## Cu4 Ga3 Ge1 Y2 (space group P-4m2)
r2SCAN meta-GGA results
reflectance (450 nm): 46 %
reflectance (550 nm): 53 %
reflectance (633 nm): 63 %
reflectance (650 nm): 66 %

## Co3 Mn1 Y2 (space group P6₃/mmc)
r2SCAN meta-GGA results
reflectance (450 nm): 56 %
reflectance (550 nm): 57 %
reflectance (633 nm): 59 %
reflectance (650 nm): 60 %

## Ir1 Rh5 (space group C2/m)
r2SCAN meta-GGA results
reflectance (450 nm): 77 %
reflectance (550 nm): 82 %
reflectance (633 nm): 82 %
reflectance (650 nm): 82 %

## Ca1 Cu2 Mg3 (space group P6/mmm)
r2SCAN meta-GGA results
reflectance (450 nm): 69 %
reflectance (550 nm): 79 %
reflectance (633 nm): 81 %
reflectance (650 nm): 81 %

## Al5 La2 Ni4 (space group Fmmm)
r2SCAN meta-GGA results
reflectance (450 nm): 50 %
reflectance (550 nm): 53 %
reflectance (633 nm): 50 %
reflectance (650 nm): 49 %

## Sn1 Zn1 Zr4 (space group P4/mcc)
r2SCAN meta-GGA results
reflectance (450 nm): 46 %
reflectance (550 nm): 52 %
reflectance (633 nm): 51 %
reflectance (650 nm): 50 %

## Pd2 Pt3 (space group I4/mmm)
r2SCAN meta-GGA results
reflectance (450 nm): 70 %
reflectance (550 nm): 75 %
reflectance (633 nm): 78 %
reflectance (650 nm): 79 %

## FePt4CuGa2 (space group P4/mmm)
r2SCAN meta-GGA results
reflectance (450 nm): 46 %
reflectance (550 nm): 55 %
reflectance (633 nm): 55 %
reflectance (650 nm): 56 %